First-principles data

Ca3 N6 Y1 Zr2 in C2/m, (010) facet, film 10.0 angstroms in thickness | HISS | vacuum work function 4.2 eV
Cu1 Pt2 Zn1 in I4/mmm, (100) facet, film 5.9 angstroms in thickness | PBEsol | vacuum work function 5.2 eV